| crystal | symmetry | system | theory | remark | result |
|---|---|---|---|---|---|
| Cu4FeSe4 | I-42m | - | r2SCAN meta-GGA | - | formation enthalpy -0.27 eV atom⁻¹ |
| Au3Ag2 | P4/m, #83 | - | r2SCAN+rVV10 | - | elongation of the equilibrium crystal shape 1.01; flatness of the equilibrium crystal shape 1; area-averaged γ of the equilibrium crystal shape (ECS) 1.281 J m⁻²; formation energy of a 5-nanometer particle 0.105 eV atom⁻¹; equilibrium morphology sphericity 0.94 |
| Sn3NiHf5 | P6_3/mcm, #193 | - | r2SCAN meta-GGA | - | formation enthalpy -0.45 eV atom⁻¹ |
| ScMn3Bi4O12 | C2, #5 | - | r2SCAN meta-GGA | - | V/N 12.7 Å³ per atom |
| Sc2SiTe | P6_3/mmc, #194 | - | r2SCAN meta-GGA | - | bulk elastic modulus 73 GPa |
| LaNiCd | P-62m | - | r2SCAN meta-GGA | - | elastic shear modulus 25 GPa; elastic modulus (E) 68 GPa |
| CdBeGe2As4 | I-4, #82 | - | HSE06 hybrid DFT | - | V/N 22.4 Å³ per atom |
| Zr3TiCu2 | P4mm | - | r2SCAN meta-GGA | - | bulk elastic modulus 117 GPa |
| ordered TiGe0.5Si1.5 | Pmmn, #59 | single hafnium impurity atom | r2SCAN meta-GGA | - | solution energy of Hf -1.46 eV; dissolution energy of hafnium at saturation 0.23 eV; Hf solute misfit volume ΔV 5.6 Å3 |
| scheelite-type hafnium silicate | - | - | r2SCAN meta-GGA | - | total magnetic moment per atom 0.00 Bohr magnetons per atom |
| CsCl-type CdLu | Pm-3m, #221 | - | r2SCAN meta-GGA | - | V/N 24.3 Å³ per atom |
| WInO4 | P2/c, #13 | neutral O monovacancy | r2SCAN meta-GGA | - | total magnetic moment difference (cell with one vacancy minus perfect cell) 0.00 μB |
| defect chalcopyrite manganese thiogallate | - | - | r2SCAN+rVV10 | - | bulk elastic modulus 47 GPa |
| Pd6S | P4/mmm | (001) surface, slab: large | RPBE | - | RPBE adsorption energy of O 1.44 eV; OH adsorption energy using the revised PBE functional of Hammer, Hansen and Nørskov 1.16 eV; ΔE(*O) − ΔE(*OH) (GGA-RPBE) 0.29 eV |
| ZnBa2Se3 | Pnma, #62 | - | a fit to the RPA's screening (on r2SCAN's bands) | - | screening wavenumber 1.20 Å⁻¹ |
| Zn3Ni36FeO40 | P-1 | - | HSE06 hybrid DFT | the magnetic order is undecided | max. atomic moment 3.41 μB; net magnetization 0.06 T; magnetic energy difference ΔE = E_other − EFM (lowest-energy other order) -96 meV per magnetic atom |